Simulation summary

1. CoTi2NbS6 (space group R-3): r²SCAN largest local moment 1.76 μ_B, magnetization 0.05 T, absolute value of the spin polarization at EF 30 %, energy by which FM order is favored over the best competing order 23 meV per magnetic atom
2. Mg3Ta2W3Au4 (space group No. 123): r²SCAN computed band gap Eg 0.00 eV
3. AgTiS2 (10-11) (space group No. 194): r²SCAN surface energy γ 0.53 J m-2
4. Rb6Zn3V4S16 (space group No. 220), temperature: 300: Boltzmann equation in PET-MAD, on a structure that the potential relaxed and DFT didn't coherence fraction κC/κL at 300 K (MLIP, BTE) 38.86 %, relative contribution of four-phonon processes to the scattering of heat-carrying modes at 300 K, from the Boltzmann transport equation with a machine-learned potential 7.0 %, phonon MFP at 50% of cumulative κL at 300 K from the Boltzmann transport equation with an MLIP 36.8 nm, a-axis lattice thermal conductivity at 300 K (BTE, machine-learned potential) 0.55 W/mK, b-axis lattice thermal conductivity at 300 K (machine-learned interatomic potential, phonon BTE) 0.55 W/mK, c-axis κ_lat at 300 K from Boltzmann transport with a machine-learned force field 0.55 W/mK